Calculated properties

We ran PBEsol on Ti2Ta5Hf (space group No. 139) and found that its elastic modulus C33 is 206.4 GPa, its elastic modulus C44 is 55.10 GPa, its Poisson's ratio (Voigt–Reuss–Hill average) is 0.383, its polycrystalline longitudinal sound velocity is 4.019 km/s, its polycrystalline shear wave velocity is 1.752 km/s and its elastic-constant Debye temperature TD is 226.1 K. We ran HSE06+D3(BJ) on BiSb3Te4I4 (space group No. 156) and found that its elastic modulus C33 is 39.15 GPa, its elastic modulus C44 is 17.59 GPa, its highest Gamma-point phonon wavenumber of the calculated cell is 185.7 cm⁻¹, its ΔH_mix relative to BiTeI (P3m1) and SbTeI (P3m1) is -0.456 meV atom⁻¹ and its Poisson's ratio (Voigt–Reuss–Hill average) is 0.245. We ran PBEsol on La2Cu2GeSn (space group No. 187) and found that its elastic modulus C33 is 89.74 GPa, its elastic modulus C44 is 48.55 GPa, its unscreened plasma energy averaged over polarisation directions is 2.283 eV, its ħω_p,ab is 2.661 eV, its ωp ∥ c is 1.213 eV and its orientationally averaged ρλ figure of merit is 44.10 10⁻¹⁶ Ω m². We ran r²SCAN on BaCaNi2Si2 (space group P4mm) and found that its elastic modulus C33 is 25.76 GPa, its elastic modulus C44 is 17.04 GPa, its Poisson's ratio (Voigt–Reuss–Hill average) is 0.197, its polycrystalline longitudinal sound velocity is 3.730 km/s, its polycrystalline shear wave velocity is 2.292 km/s and its elastic-constant Debye temperature TD is 263.4 K. We ran PBEsol on K3Cu3P2 (space group No. 166) and found that its elastic modulus C33 is 59.29 GPa, its elastic modulus C44 is 16.92 GPa, its Poisson's ratio (Voigt–Reuss–Hill average) is 0.302, its polycrystalline longitudinal sound velocity is 3.804 km/s, its polycrystalline shear wave velocity is 2.027 km/s and its elastic-constant Debye temperature TD is 238.9 K. When NaAlS2 (space group No. 160) is calculated with PBEsol, the elastic modulus C33 is 121.2 GPa, the elastic modulus C44 is 19.99 GPa, the Poisson's ratio (Voigt–Reuss–Hill average) is 0.269, the polycrystalline longitudinal sound velocity is 6.417 km/s, the polycrystalline shear wave velocity is 3.609 km/s and the elastic-constant Debye temperature TD is 456.9 K. We ran PBEsol on MgLiAgTiSe4 (space group No. 82) and found that its elastic modulus C33 is 48.71 GPa, its elastic modulus C44 is 11.14 GPa, its highest Gamma-point phonon wavenumber of the calculated cell is 336.8 cm⁻¹, its ΔH_mix relative to MgAg2TiSe4 (I-4) and MgLi2TiSe4 (I-4) is -2.488 meV atom⁻¹, its Poisson's ratio (Voigt–Reuss–Hill average) is 0.392 and its polycrystalline longitudinal sound velocity is 3.599 km/s. We ran PBEsol on BaAg2GaGe (space group No. 119) and found that its elastic modulus C33 is 79.95 GPa, its elastic modulus C44 is 27.66 GPa, its unscreened plasma energy averaged over polarisation directions is 5.117 eV, its ħω_p,ab is 5.811 eV, its ωp ∥ c is 3.318 eV and its orientationally averaged ρλ figure of merit is 13.21 10⁻¹⁶ Ω m².